First-principles data

We ran r2SCAN on a neutral V vacancy (next to 2 Rh and 6 V) in V8Rh (I4/mmm) (27-atom cell) and found that its mean outward shift of the defect site's first shell of neighbours is -0.069 Å and its largest shift of a host atom is 0.124 Å.
We ran r2SCAN on the neutral silver vacancy (next to 8 Ag and 4 Au) in Sn2InAg7Au2 (Amm2) (36-atom simulation cell) and found that its mean outward shift of the defect site's first shell of neighbours is -0.048 Å and its largest shift of a host atom is 0.209 Å.